r2SCAN meta-GGA predicts that Pd₂PtBi in P4/mmm has an imaginary dielectric function ε2 (interband only) at 0.5 eV of 27, an imaginary dielectric function ε2 (interband only) at 0.75 eV of 19, an imaginary dielectric function ε2 (interband only) at 1 eV of 23, an imaginary dielectric function ε2 (interband only) at 1.25 eV of 17, an imaginary dielectric function ε2 (interband only) at 1.5 eV of 19 and an imaginary dielectric function ε2 (interband only) at 2 eV of 46.

r2SCAN meta-GGA predicts that PdZn in C2/m has an imaginary dielectric function ε2 (interband only) at 3 eV of 8.3 and an imaginary dielectric function ε2 (interband only) at 5 eV of 6.4.

r2SCAN meta-GGA gives Zr₂TiV in Fm-3m an imaginary dielectric function ε2 (interband only) at 0.5 eV of 30, an imaginary dielectric function ε2 (interband only) at 0.75 eV of 24, an imaginary dielectric function ε2 (interband only) at 1 eV of 21, an imaginary dielectric function ε2 (interband only) at 1.25 eV of 25, an imaginary dielectric function ε2 (interband only) at 1.5 eV of 25 and an imaginary dielectric function ε2 (interband only) at 2 eV of 15.

r2SCAN meta-GGA gives La3Pd2AgIn3 in P-62m an imaginary dielectric function ε2 (interband only) at 3 eV of 12 and an imaginary dielectric function ε2 (interband only) at 5 eV of 6.5.

r2SCAN meta-GGA predicts that Sr2Ir12Si7 in P-3 has an imaginary dielectric function ε2 (interband only) at 0.5 eV of 58, an imaginary dielectric function ε2 (interband only) at 0.75 eV of 37, an imaginary dielectric function ε2 (interband only) at 1 eV of 26, an imaginary dielectric function ε2 (interband only) at 1.25 eV of 31, an imaginary dielectric function ε2 (interband only) at 1.5 eV of 31 and an imaginary dielectric function ε2 (interband only) at 2 eV of 22.

r2SCAN meta-GGA predicts that ZrRhGe in P-62m has an imaginary dielectric function ε2 (interband only) at 0.5 eV of 1.1, an imaginary dielectric function ε2 (interband only) at 0.75 eV of 7.1, an imaginary dielectric function ε2 (interband only) at 1 eV of 19, an imaginary dielectric function ε2 (interband only) at 1.25 eV of 25, an imaginary dielectric function ε2 (interband only) at 1.5 eV of 26 and an imaginary dielectric function ε2 (interband only) at 2 eV of 18.

r2SCAN meta-GGA gives La3ZrPd12 in P4/mmm an imaginary dielectric function ε2 (interband only) at 3 eV of 19 and an imaginary dielectric function ε2 (interband only) at 5 eV of 12.

r2SCAN meta-GGA predicts that Zr₂Fe₂Rh₂GaAl in P-4m2 has an imaginary dielectric function ε2 (interband only) at 3 eV of 19 and an imaginary dielectric function ε2 (interband only) at 5 eV of 12.